Formula & Case & Functional & Mean Hubbard parameter U from linear-response calculations [eV] & Average metal–ligand intersite Hubbard V from linear response [eV] & Fraction of d character at the top of the valence band in PBEsol+U+V [%] \\
\hline
spinel ZnFe$_2$O$_4$ & element: Fe & PBEsol+U+V & 5.78 & 0.87 & 15 \\